Calculated properties

| Crystal | Space group | Theory | Shear modulus (Hill average) [GPa] | Young's modulus (Hill average) [GPa] | Elastic constant C11 [GPa] | Elastic constant C12 [GPa] | Elastic constant C13 [GPa] | Elastic constant C33 [GPa] |
|---|---|---|---|---|---|---|---|---|
| Hf2MnPt9 | P4/mmm, No. 123 | SevenNet-l3i5 (machine-learned potential) | 70.95 | 191.5 | 298.8 | 182.4 | 169.5 | 275.1 |